Calculated properties

Crystal	Space group	Functional	Exfoliation energy [meV/Å²]
ScTe3	P21/m	r2SCAN+D4	17.2